First-principles data

We ran PBE0-D3(BJ)//ωB97X-D3(BJ) on the gas-phase dissociative ionization e⁻ + MoCl(OEt) → MoCl + OEt⁺ (rearranged) + 2 e⁻ (remark: not checked against measurements) and found that its thermochemical threshold energy at 0 K is 9.82 eV.
We ran TASK on r2SCAN geometries on GaAs (F-43m) with Si on 3.7% of the As sites (8.1×10²⁰ cm⁻³) (periodic array of neutral dopants, at the undoped r2SCAN lattice, no spin-orbit coupling) (remark: not checked against measurements) and found that its Fermi level below the valence band edge (undoped host with as many holes in jellium) is 0.263 eV.
When tetrakis(dimethylamido)hafnium adsorbed on a full inhibitor layer of trimethoxy(propyl)silane (bound by Si(nPr)(OMe)3 → SiC5H13O2* + CH2O* + ½ H2; 2.0 per nm²) on clean Mo(110) surface (1.54 nm² supercell) is calculated with optB88-vdW//r2SCAN+rVV10 (remark: not checked against measurements), the molecular adsorption energy (negative if bound) is -0.98 eV.
We ran transition-state theory on rev-vdW-DF2//r2SCAN+rVV10 on HfCl4 adsorbed on a full inhibitor layer of acetic acid (bound by AcOH + OH* → C2H3O2* + H2O; 5.6 per nm²) on Cu2O(100) with 5.6 bridging OH per nm² (a model of copper's native oxide) (1.43 nm² cell, gas at 10 Pa) (remark: not checked against measurements; with estimated vibrations) and found that its log10 of the equilibrium fractional coverage by the intact molecule, ignoring reactions (250 °C) is -0.3.